Computed values

compound & system & theory & remark & 6th-to-3rd-layer segregation energy, negative when segregation is favoured [eV] \\
\hline
chlorine-terminated Si(110) surface & neutral S atom on Si's site, 1.25 nm² cell & rev-vdW-DF2//r2SCAN+rVV10 & r2SCAN+rVV10 missed its lab check; includes a rearrangement of the surface; includes the strain of a crowded layer; the dopant has lost some of that site's bonds & -0.02 \\